First-principles data

HLE17 run on MgPbSSe (#10) finished: computed Eg = 1.52 eV
r2SCAN+D3(BJ) run on (100)-oriented Cu8In surface (#139), 7.8 Å film (remark: doubtful) finished: average DOS within approximately ±0.2 eV of the Fermi level = 0.261 states/eV per atom